1. RuAl (Pm-3m), step along [011] on the Al-ended (100) surface, unreconstructed, one layer high, from the vicinal (2 -1 1) surface with terraces 4.2 Å wide, second lowest-energy edge termination in PBEsol at midway chemical potentials, whose least coordinated atom is Al with 4 neighbours, with 1 more Al atom per period than the crystal and its terraces would have, for the Al atom with 11 neighbours within 3.09 Å: DFT (PBEsol) outward displacement from the bulk site (normal to the vicinal surface) -0.07 Å, mean change in its bond lengths from the bulk -1.2 %
2. Ir (Fm-3m), kink in the step along [011] on the (100) surface, unreconstructed, from the vicinal (11 -2 1) surface with kinks 8.1 Å apart and terraces 9.9 Å wide, for the Ir atom with 11 neighbours within 3.25 Å: DFT (PBEsol) outward displacement from the bulk site (normal to the vicinal surface) 0.05 Å, mean change in its bond lengths from the bulk -0.6 %, centre of its occupied d states (relative to the Fermi level) -3.70 eV
3. cubic cobalt disilicide (110) (Fm-3m), fluorite structure, 16.9 Å thick slab, relaxed (1×1) surface cell, cleaved between atomic planes 1.88 Å apart, Co/Si-terminated on both sides, Si atom 1.88 Å below the topmost atom: r2SCAN meta-GGA outward displacement from the bulk site 0.01 Å, lateral displacement from the bulk site 0.01 Å, Bader charge 0.67 e, shortest Si-Co distance 2.298 Å
4. scandium trialuminide, open [11-2] step on the (111) surface, L12 structure, unreconstructed, one layer high, from the vicinal (243) surface with terraces 8.6 Å wide, lowest-energy edge termination in PBEsol at midway chemical potentials, whose least coordinated atom is Sc with 6 neighbours, with 0.33 more Sc atoms per period than the crystal and its terraces would have, for the Sc atom with 6 neighbours within 3.46 Å: DFT (PBEsol) outward displacement from the bulk site (normal to the vicinal surface) -0.06 Å, mean change in its bond lengths from the bulk -1.3 %, centre of its occupied d states (relative to the Fermi level) -1.20 eV
5. NiAl (Pm-3m), (211) surface, 16.3 Å slab, relaxed in the 1×1 cell, cut between atomic planes 1.17 Å apart, with Ni and Al outermost on both sides, for the Ni atom 0.14 Å below the outermost atom: r2SCAN meta-GGA outward displacement from the bulk site -0.19 Å, lateral displacement from the bulk site 0.13 Å, Bader charge -1.70 e, shortest Ni-Al distance 2.315 Å
6. cubic aluminum (Fm-3m), open [11-2] step on the (111) surface, unreconstructed monatomic step, vicinal (354) surface, terrace width 11.4 Å, Al atom with coordination number 10 (cutoff 3.41 Å): DFT (PBEsol) outward displacement from the bulk site (normal to the vicinal surface) 0.18 Å, mean change in its bond lengths from the bulk 1.0 %
7. nickel disilicide, open [11-2] step on the (111) surface, fluorite structure, unreconstructed, terrace ending in a whole Si-Ni-Si layer, one layer high, from the vicinal (021) surface with terraces 3.8 Å wide, third lowest-energy edge termination in PBEsol at midway chemical potentials, whose least coordinated atom is Si with 4 neighbours, stoichiometric, for the Si atom with 9 neighbours within 2.80 Å: DFT (PBEsol) outward displacement from the bulk site (normal to the vicinal surface) 0.06 Å, mean change in its bond lengths from the bulk 0.4 %
8. cubic tantalum (Im-3m), surface step with line direction [001] on the (110) plane, unreconstructed monatomic step, vicinal (750) surface, terrace width 13.9 Å, Ta atom with coordination number 11 (cutoff 3.41 Å): DFT (PBEsol) outward displacement from the bulk site (normal to the vicinal surface) 0.02 Å, mean change in its bond lengths from the bulk 0.0 %, centre of its occupied d states (relative to the Fermi level) -1.57 eV
9. cubic titanium nitride (111) (Fm-3m), 17.1 Å slab cleaved between layers 1.22 Å apart to expose N and Ti on opposite faces, positions optimized in the 1×1 cell, nitrogen lying 2.30 Å below the highest atom of the nitrogen face: r2SCAN meta-GGA (remark: r2SCAN probably overstates the clean faces' magnetism) outward displacement from the bulk site -0.08 Å, lateral displacement from the bulk site 0.00 Å, Bader charge -1.70 e, shortest N-Ti distance 2.062 Å, atomic magnetic moment 0.00 μB
10. Ru (P63/mmc), step along [1-210] (that of faces tilted towards (10-10)) on the (10-11) surface, unreconstructed, terrace ending in a close pair of planes, one layer high, from the vicinal (40-43) surface with terraces 18.2 Å wide, lowest-energy edge termination in PBEsol, whose least coordinated atom is Ru with 8 neighbours, for the Ru atom with 10 neighbours within 3.15 Å: DFT (PBEsol) outward displacement from the bulk site (normal to the vicinal surface) 0.00 Å, mean change in its bond lengths from the bulk -0.5 %, centre of its occupied d states (relative to the Fermi level) -2.97 eV
11. WSi2, step along [1-11] on the (110) surface, C11b structure, unreconstructed, one layer high, from the vicinal (3 2 -1) surface with terraces 9.8 Å wide, second lowest-energy edge termination in PBEsol at midway chemical potentials, whose least coordinated atom is Si with 5 neighbours, with 1 more Si atom per period than the crystal and its terraces would have, mean over the Si atoms with 8 neighbours within 3.13 Å: DFT (PBEsol) outward displacement from the bulk site (normal to the vicinal surface) 0.00 Å, mean change in its bond lengths from the bulk -0.1 %
12. cubic rhodium (Fm-3m), densely packed step exposing a triangular microfacet (step B) on the (111) facet, unreconstructed monatomic step, vicinal (775) surface, terrace width 14.6 Å, Rh atom with coordination number 7 (cutoff 3.20 Å): DFT (PBEsol) outward displacement from the bulk site (normal to the vicinal surface) -0.10 Å, mean change in its bond lengths from the bulk -1.9 %, centre of its occupied d states (relative to the Fermi level) -2.34 eV
13. cubic molybdenum (Im-3m), kink in a step parallel to the [1-11] direction on the (110) facet, Mo atom with coordination number 9 (cutoff 3.25 Å) on the unreconstructed (11 7 -2) vicinal surface, kink spacing 7.2 Å, terrace width 8.6 Å: DFT (PBEsol) outward displacement from the bulk site (normal to the vicinal surface) -0.16 Å, mean change in its bond lengths from the bulk -2.2 %, centre of its occupied d states (relative to the Fermi level) -2.21 eV
14. MoSi2 (I4/mmm), (111) surface, C11b structure, 16.3 Å slab, relaxed in the 1×1 cell, cut between atomic planes 0.37 Å apart, with Si outermost on both sides, for the Si atom 1.23 Å below the outermost atom: r2SCAN meta-GGA outward displacement from the bulk site -0.06 Å, lateral displacement from the bulk site 0.03 Å, Bader charge -0.10 e, shortest Si-Si distance 2.566 Å